GW (G₀W₀@PBEsol) run on Ga4TeSe2S (space group P3m1) finished: calculated VBM–CBM gap = 1.25 eV
r²SCAN0 run on ordered Al0.5Ga0.5As (space group Cm, No. 8) finished: calculated VBM–CBM gap = 2.50 eV
PBEsol run on PtPd3Si4 (space group Amm2, No. 38) finished: calculated VBM–CBM gap = 0.00 eV
PBE0@PBE run on defect chalcopyrite HgGa2Se4 (space group I-4, No. 82), +2% (001) biaxial strain finished: calculated VBM–CBM gap = 2.39 eV; vs lab value: unstrained HgGa2Se4 (defect chalcopyrite, I-4): band gap = 1.95 eV (298 K)
HSE06@PBE run on WSeS, 2D form, uniaxial ε = +1.5% along the shortest lattice translation finished: calculated VBM–CBM gap = 2.09 eV
PBE+D3(BJ) run on ordered OsSe1.5Te0.5 (space group P3m1, No. 156) finished: calculated VBM–CBM gap = 0.00 eV
LDA run on Nb4RuAlC2 (space group P-3m1), +2.25% shear strain between [0001] and [11-20] finished: calculated VBM–CBM gap = 0.00 eV
GW (G₀W₀@PBE) run on ScInAl2N4 (space group P3m1, No. 156), under biaxial strain of -3% in the (10-10) plane, other dimensions fixed finished: calculated VBM–CBM gap = 2.73 eV
PBEsol run on CrTiCN (space group Cm, No. 8), +2.4% (001) biaxial strain finished: calculated VBM–CBM gap = 0.00 eV
GW (G₀W₀@PBE) run on ordered Hf0.5Ti0.5O2 (space group I-4m2, No. 119), +2.4% (001) biaxial strain finished: calculated VBM–CBM gap = 3.72 eV; vs lab value: Hf0.5Ti0.5O2 (orthorhombic, Pbcn): optical gap = 3.42 eV (nanostructure, nanocrystalline sputtered film, allowed indirect transition, optical transmission)
optB88-vdW run on W3HfSi5 (space group Cm, No. 8) finished: calculated VBM–CBM gap = 0.00 eV
PBE run on Au2Mn2AsSb (space group P4mm, No. 99) finished: calculated VBM–CBM gap = 0.00 eV
HSE06@PBE run on ordered MoSe1.25Te0.75 (space group P3m1, No. 156), +2.4% (0001) biaxial strain finished: calculated VBM–CBM gap = 0.69 eV
PBE run on gamma-CuTi-type TiAg, +1.6% (110) biaxial strain finished: calculated VBM–CBM gap = 0.00 eV
PBE run on SrCaPbTiO6 (space group I-4, No. 82), -1.5% (001) biaxial strain finished: calculated VBM–CBM gap = 1.81 eV
HSE06@PBE run on ordered WS1.25Se0.75 (space group Cm, No. 8), Cm-type order, 45% pairs of dissimilar atoms finished: calculated VBM–CBM gap = 1.30 eV
PBEsol run on orthorhombic CrB, +2% uniaxial strain parallel to [010] finished: calculated VBM–CBM gap = 0.00 eV; vs lab value: unstrained CrB (orthorhombic, Bf type, Cmcm): band gap = 0 eV (metallic, no gap)
r2SCAN run on hexagonal close-packed Y, at 3 GPa finished: calculated VBM–CBM gap = 0.00 eV; vs lab value: Y (α, P63/mmc) at ambient pressure: band gap = 0 eV (a metal, no gap)
LDA run on rock-salt YSb (space group Fm-3m), at 3 GPa finished: calculated VBM–CBM gap = 0.00 eV
PBEsol run on FePtPd2Ni4 (space group Pmm2, No. 25), +0.5% (010) biaxial strain finished: calculated VBM–CBM gap = 0.00 eV
SCAN run on AgLiTa2O6 (space group Cmmm) finished: calculated VBM–CBM gap = 1.91 eV
revPBE run on Fe2TiO5 (space group Cmc21, No. 36), +1.5% uniaxial strain parallel to [100] finished: calculated VBM–CBM gap = 0.58 eV; vs lab value: unstrained Fe2TiO5 (Cmcm): band gap = 2.2 eV
GW (G₀W₀@PBE) run on ZrGeO4 (space group I-4m2, No. 119) finished: calculated VBM–CBM gap = 4.88 eV
PBE run on Ti5NbC3N3 (space group P3m1), -3% uniaxial strain along [1-100], other dimensions held finished: calculated VBM–CBM gap = 0.00 eV